First-principles data

According to LAK on r2SCAN geometries, an O atom (bonded to 2 Ga and 1 Zn at 1.89 to 2.02 Å) in amorphous InGaZnO4 generated with a cooling rate of 270 K/ps (defect-free, quenched sample 8) (remark: such values missed their lab check; a learned potential made the glass) has a quadrupole coupling C_Q of ¹⁷O of 4.50 MHz.

According to r2SCAN+rVV10, tetrakis(dimethylamido)hafnium adsorbed on a full inhibitor layer of methanesulfonic acid (bound by MeSO3H + OH* → CH3SO3* + H2O; 3.4 per nm²), less one molecule per cell, on amorphous SiO2 with 4.1 OH per nm² (1.45 nm² cell) (remark: not checked against measurements; one patch of a glass that a learned potential made; the slab has a lower form) has a molecular adsorption energy (negative if bound) of -0.84 eV.